Compound & Symmetry & Case & Method & Result & experiment \\
\hline
CuPt-ordered Ga$_{2}$PAs & - & - & DFT-PBE & cell volume per atom 22.2 A^3/atom & - \\
Ni$_{2}$NBr & P3m1 & - & revPBE & cell volume per atom 15.1 A^3/atom & - \\
Ti$_{2}$WMoS$_{8}$ & P3m1 & - & LAK & mean density of states in a window of roughly ±0.4 eV centred on E$_{F}$ 0.135 states/eV per atom & - \\
GaInN$_{2}$ & P4/nmm & - & DFT-PBE & cell volume per atom 11.6 A^3/atom & - \\
In2NSb & R-3m & - & r2SCAN+rVV10 & mean density of states in a window of roughly ±0.2 eV centred on E$_{F}$ 0.394 states/eV per atom; Fermi velocity averaged over the Fermi surface 7.243 10⁵ m/s & - \\
TiNbC$_{2}$ & P4/mmm & - & PET-OMat-S (machine-learned potential) & cell volume per atom 10.9 A^3/atom & - \\
Sn$_{6}$SSe$_{5}$ & P2/m & - & SevenNet-l3i5 (machine-learned potential) & lowest q = 0 optical phonon frequency ν$_{opt}$ (minus sign if imaginary) -57.76 cm-1 & - \\
KNbSe3 & R3m & - & DFT-PBEsol & formation energy -0.77 eV atom⁻¹ & - \\
PbSnO$_{2}$ & P4/nmm & +1.6% biaxial strain in the (001) plane & PBE+D3(BJ) & lowest q = 0 optical phonon frequency ν$_{opt}$ (minus sign if imaginary) 36.58 cm-1 & - \\
BiF$_{3}$ (bismuth fluoride) & P6$_{3}$/mmc & - & revPBE+D3 & formation energy -2.53 eV atom⁻¹ & BiF3 (phase not stated): formation enthalpy = -910.8 kJ/mol (298 K) \\
MgHgZnTe$_{3}$ & P3m1 & -3% biaxial strain in the (0001) plane & DFT (LDA) & cell volume per atom 29.5 A^3/atom & - \\
Fe$_{6}$CoPt$_{5}$ & P4/mmm & - & MACE-MPA-0 (machine-learned potential) & arithmetic mean of the Voigt and Reuss shear moduli 90.34 GPa; VRH Young's modulus 238.0 GPa; stiffness matrix element C11 296.6 GPa; stiffness matrix element C12 166.9 GPa; stiffness matrix element C13 181.0 GPa; stiffness matrix element C33 300.7 GPa & - \\